When an O atom (bonded to 1 In and 2 Zn; 3.69 Å from the defect) at interstitial H (charge -1; as a hydroxyl; nearest metals Zn at 2.6 Å, In at 2.6 Å, In at 2.7 Å, Ga at 2.8 Å and Ga at 3.1 Å) in amorphous In-Ga-Zn-O (In:Ga:Zn = 4:2:3) is calculated with DFT (r2SCAN) (remark: such values missed their lab check; a learned potential made the glass; it may ionize in a larger cell; metals trap two of the electrons, and in HSE06 such forms are almost never as stable as charge +1), the ¹⁷O C_Q is 5.61 MHz and the quadrupole asymmetry parameter η is 0.53.

When dissociative electron capture by gaseous PtOF to give PtO + F⁻ is calculated with r2SCAN-D4//ωB97X-D3(BJ) (remark: not checked against measurements; a ground state's spin is unsure), the thermodynamic threshold energy at 0 K is 0.62 eV.